Calculated properties

According to one-shot HSE06 on r²SCAN+rVV10 orbitals and geometries, a slab model of the monoclinic Hf0.5Zr0.5O2 (111) surface (P21/c, free-standing, 5 cation layers) (Hf and Zr in alternate planes, with 5 H2O taken up on each face per 49 Å² cell) (remark: not checked against measurements; some molecules are loosely bound and turn easily; sensitive to the arrangement of H; the k-mesh can miss a band edge) has an electron affinity (from the bulk band edge, face with the higher vacuum level) of 0.76 eV and an electron affinity (from the bulk band edge, face with the lower vacuum level) of 0.67 eV.
At the HSE06 on r²SCAN+rVV10 geometries level, a freestanding (001)-oriented tetragonal HfO2 (P42/nmc) thin film with a thickness of 8 cation layers (indexed on a 3.6 × 3.6 × 5.2 Å cell, with 2 H2O taken up on each face per 25 Å² cell) (remark: not checked against measurements; it may have no barrier to the lower form; sensitive to the arrangement of H; only metastable; the k-mesh can miss a band edge) shows an electron affinity (from the bulk band edge, mean of both faces) of 1.21 eV.
At the one-shot HSE06 on r²SCAN+rVV10 orbitals and geometries level, a freestanding (101)-oriented tetragonal ZrO2 (P42/nmc) thin film with a thickness of 5 cation layers (indexed on a 3.6 × 3.6 × 5.2 Å cell, 1×2 cell, bare) (remark: not checked against measurements; the k-mesh can miss a band edge) shows an electron affinity (from the bulk band edge, mean of both faces) of 2.47 eV.
According to one-shot HSE06 on r²SCAN+rVV10 orbitals and geometries, an unsupported (110) nanosheet of 16 cation layers taken from cubic rock-salt AlN (Fm-3m) (bare) (remark: not checked against measurements; the k-mesh can miss a band edge) has an electron affinity (from the bulk band edge, mean of both faces) of 0.13 eV.
According to r²SCAN+rVV10, a free-standing (101) film of 5 cation layers cut from anatase (I41/amd) TiO2 (bare) (remark: not checked against measurements; the k-mesh can miss a band edge) has an electron affinity (from the bulk band edge, mean of both faces) of 5.19 eV.
According to one-shot HSE06 on r²SCAN+rVV10 orbitals and geometries, a free-standing (100) film of 6 cation layers cut from rutile (P42/mnm) SnO2 (2×1 cell, with 2 HCl taken up on each face per 30 Å² cell) (remark: not checked against measurements; sensitive to the arrangement of H; a one-shot gap may be too wide; the k-mesh can miss a band edge) has an electron affinity (mean of both faces) of 5.95 eV and a calculated band gap (counting any surface states) of 2.1 eV.
According to one-shot HSE06 on r²SCAN+rVV10 orbitals and geometries, free-standing α-Al2O3 in the corundum structure (R-3c, (11-20) slab, thickness = 6 cation layers) (indexed on a 4.8 × 4.8 × 13.0 Å cell, with 5 H2O taken up on each face per 36 Å² cell) (remark: not checked against measurements; some molecules are loosely bound and turn easily; sensitive to the arrangement of H; the k-mesh can miss a band edge) has an electron affinity (from the bulk band edge, mean of both faces) of -0.01 eV.